First-principles data

| formula | symmetry | system | functional | result |
|---|---|---|---|---|
| Ge3Se4 | I222 | - | r2SCAN+rVV10 | net magnetization 0.0 μB/atom |
| spinel ZnGa2O4 | Fd-3m | - | G0W0 with spin-orbit coupling | computed band gap 5.0 eV |
| RbAl(SO4)2 | P-3 | - | DFT (r2SCAN) | mean atomic volume 14 Å³ per atom |
| tetragonal MnO4Sr2 | I4/mmm, #139 | - | the RPA on formation and cohesion (on r2SCAN's orbitals) | RPA atomization energy per atom 4.92 eV/atom |
| rhombohedral Bi3InSe6 | R3m, #160 | - | AMSET (on r2SCAN's bands) | electron mobility μn in the solar cell 175.3 cm² V⁻¹ s⁻¹; μp in the cell 56.6 cm² V⁻¹ s⁻¹ |
| cubic sodium aluminate | Fd-3m, #227 | - | DFT (r2SCAN) | compression modulus 99 GPa |
| triclinic O12Y4Zr3 | P-1, #2 | (1 1 1) surface plane | DFT (r2SCAN) | surface energy σ 1.0 J/m^2 |
| Sr2(CN2)F2 | P-3m1 | - | r2SCAN+rVV10 | mean atomic volume 17 Å³ per atom |
| Heusler GaPd2Sc | - | - | r2SCAN+rVV10 | formation enthalpy -0.9 eV/atom |
| cubic Ca3O4Sr | Pm-3m, #221 | - | r2SCANh | mean atomic volume 15 Å³ per atom |
| MoSi2-type Ti2Zn | - | - | DFT (r2SCAN) | theoretical density 5.54 g cm⁻³; energy above the lowest-energy combination of other phases -4 meV per atom; E_coh 3.78 eV/atom; electronic DOS g(EF) 0.90 per eV per atom |
| Sc3NiC4 | Immm | - | DFT (r2SCAN) | formation enthalpy -0.5 eV/atom |